1. orthorhombic Ca2PbSnPo3Te [Pmmm]: r2SCAN with spin-orbit coupling electronic band gap (r2SCAN meta-GGA, SOC included) 0.00 eV
2. orthorhombic CaAgBi [Pnma]: r2SCAN with spin-orbit coupling electronic band gap (r2SCAN meta-GGA, SOC included) 0.09 eV
3. HfAsTe [Immm]: r2SCAN with spin-orbit coupling electronic band gap (r2SCAN meta-GGA, SOC included) 0.00 eV